Calculated properties

Task: estimate the DFT (r2SCAN) result for YAsSe (space group Pnma).
Answer: Y 4d projected DOS at the Fermi level (states/eV per Y atom) 0.001, As 4s projected DOS at the Fermi level (states/eV per As atom) 0.002, As 4p projected DOS at the Fermi level (states/eV per As atom) 0.009 and Se 4p projected DOS at the Fermi level (states/eV per Se atom) 0.001

Task: estimate the DFT (r2SCAN) result for Zn2Mg7 (space group P-3m1).
Answer: Zn 3d projected DOS at the Fermi level (states/eV per Zn atom) 0.005

Q: What does DFT (r2SCAN) give for LuMn6Sn6 (space group P6/mmm)?
A: The elastic modulus c11 is 123 GPa, the elastic modulus c12 is 22.6 GPa, the elastic modulus c13 is 33.6 GPa, the elastic modulus c33 is 172 GPa and the elastic modulus c44 is 45.6 GPa.

Q: What does hybrid DFT (HSE06) give for PbK2I4 (space group Cmmm)?
A: The theoretical smallest direct gap is 3.89 eV, the theoretical band gap with SOC is 3.01 eV and the theoretical Eg^dir (with SOC) is 3.19 eV.